First-principles data

| Crystal | Case | Functional | Remark | Result |
|---|---|---|---|---|
| amorphous ternary oxide containing gallium and zinc in a mole ratio of 1 to 5 | O atom (bonded to 1 Ga and 3 Zn at 1.85 to 2.29 Å), non-defective cell, melt-quench realization 6 | LAK on r²SCAN geometries | such values missed their lab check; a learned potential made the glass | NQCC C_Q for ¹⁷O 3.11 MHz |
| amorphous 1:4:1 indium-gallium-zinc oxide | O atom (neighbours Ga at 1.86 Å (which has 4 O), Ga at 1.90 Å (4 O), Ga at 2.03 Å (5 O); 2.52 Å from the defect) at an O vacancy (charge +2; the missing O was bonded to 1 In and 2 Ga; nearest metals Ga at 2.6 Å, In at 2.6 Å, Ga at 2.8 Å, Ga at 3.0 Å and Ga at 3.2 Å) | HSE06 on r²SCAN geometries | such values missed their lab check; a learned potential made the glass | NQCC C_Q for ¹⁷O 5.65 MHz; EFG asymmetry parameter η 0.52 |
| amorphous ternary oxide containing indium and gallium in a mole ratio of 1 to 2 | O atom (bonded to 1 In and 2 Ga; 2.86 Å from the defect) at interstitial H (charge -1; as a hydroxyl; nearest metals Ga at 2.4 Å, Ga at 2.5 Å, Ga at 2.8 Å, In at 2.9 Å and In at 3.2 Å) | HSE06 on r²SCAN geometries | such values missed their lab check; a learned potential made the glass; metals trap two of the electrons, and in HSE06 such forms are almost never as stable as charge +1; includes a lasting rearrangement of the glass | NQCC C_Q for ¹⁷O 5.67 MHz |
| amorphous InGaZnO4 | O atom (bonded to 2 In and 1 Ga; 3.38 Å from the defect) at an O vacancy with one H 2.6 Å away (charge -1; as H on metal; the missing O was bonded to 1 In, 1 Ga and 1 Zn; the metals nearest to the vacant site are In at 1.5 Å, Ga at 1.6 Å, Ga at 2.6 Å, Ga at 3.5 Å and Ga at 3.6 Å) | r2SCAN | such values missed their lab check; a learned potential made the glass; the structure isn't a minimum in HSE06; metals trap two of the electrons, and in HSE06 such forms are almost never as stable as charge +1 | NQCC C_Q for ¹⁷O 4.86 MHz; EFG asymmetry parameter η 0.40 |
| amorphous 2:3:1 indium-gallium-zinc oxide | O atom (bonded to 1 In and 2 Ga; 3.26 Å from the defect) at an O vacancy (charge +2; the missing O was bonded to 1 In and 2 Ga; nearest metals Ga at 2.3 Å, Ga at 2.4 Å, In at 2.6 Å, Zn at 2.8 Å and Ga at 3.1 Å) | HSE06 on r²SCAN geometries | such values missed their lab check; a learned potential made the glass; includes a lasting rearrangement of the glass | NQCC C_Q for ¹⁷O 4.34 MHz |
| amorphous In-Zn oxide (In:Zn = 1:2) | O atom (bonded to 5 Zn; to 4 Zn without the defect; 2.93 Å from the defect) at an O vacancy holding one H (charge +1; as H on metal; the missing O was bonded to 5 Zn; nearest metals Zn at 1.9 Å, Zn at 2.0 Å, Zn at 2.1 Å, Zn at 2.4 Å and Zn at 2.5 Å) | HSE06 on r²SCAN geometries | such values missed their lab check; a learned potential made the glass | NQCC C_Q for ¹⁷O 2.76 MHz |
| amorphous ternary oxide containing gallium and zinc in a mole ratio of 1 to 1 | O atom (bonded to 3 Ga and 1 Zn at 1.87 to 2.27 Å), non-defective cell, melt-quench realization 4 | r²SCAN with semicore states | such values missed their lab check; a learned potential made the glass | NQCC C_Q for ¹⁷O 3.11 MHz |
| amorphous 4:1:1 indium-gallium-zinc oxide | O atom (bonded to 3 In; 3.35 Å from the defect) at an O vacancy with one H 4.1 Å away (charge -1; as H on metal; the missing O was bonded to 3 In and 1 Ga; the metals nearest to the vacant site are In at 1.6 Å, In at 1.7 Å, In at 2.5 Å, In at 3.3 Å and In at 3.4 Å) | r2SCAN | such values missed their lab check; a learned potential made the glass; it may ionize in a larger cell; metals trap two of the electrons, and in HSE06 such forms are almost never as stable as charge +1 | NQCC C_Q for ¹⁷O 5.24 MHz; EFG asymmetry parameter η 0.26 |
| amorphous ternary oxide containing gallium and zinc in a mole ratio of 5 to 1 | O atom (bonded to 3 Ga and 1 Zn at 1.89 to 2.41 Å), non-defective cell, melt-quench realization 3 | LAK on r²SCAN geometries | such values missed their lab check; a learned potential made the glass | NQCC C_Q for ¹⁷O 3.09 MHz |
| amorphous Ga-Zn oxide (Ga:Zn = 2:1) | O atom (bonded to 2 Ga and 1 Zn; 3.36 Å from the defect) (the higher in coupling of 2 such) at an O vacancy with two H 3.4 and 5.8 Å away (charge +2; as one H on metal and a hydroxyl; the missing O was bonded to 2 Ga and 1 Zn; the metals nearest to the vacant site are Ga at 1.7 Å, Ga at 2.0 Å, Zn at 2.2 Å, Ga at 3.3 Å and Zn at 3.4 Å) | HSE06 on r²SCAN geometries | such values missed their lab check; a learned potential made the glass; includes a lasting rearrangement of the glass | NQCC C_Q for ¹⁷O 6.31 MHz |
| amorphous ternary oxide containing indium and gallium in a mole ratio of 2 to 1 | O atom (bonded to 2 In and 1 Ga; 3.78 Å from the defect) at an O vacancy holding one H (charge -1; as H on metal; the missing O was bonded to 4 In; nearest metals In at 2.1 Å, In at 2.2 Å, In at 2.3 Å, In at 2.4 Å and Ga at 2.7 Å) | LAK on r²SCAN geometries | such values missed their lab check; a learned potential made the glass; it may ionize in a larger cell; metals trap two of the electrons, and in HSE06 such forms are almost never as stable as charge +1 | NQCC C_Q for ¹⁷O 5.43 MHz |
| amorphous In-Ga oxide (In:Ga = 1:5) | O atom (bonded to 2 In and 1 Ga; 3.31 Å from the defect) at an O vacancy holding two H (charge +2; as one H on metal and a hydroxyl; the missing O was bonded to 3 Ga; nearest metals Ga at 1.9 Å, Ga at 2.2 Å, Ga at 2.3 Å, In at 3.5 Å and Ga at 3.7 Å) | LAK on r²SCAN geometries | such values missed their lab check; a learned potential made the glass | NQCC C_Q for ¹⁷O 4.04 MHz |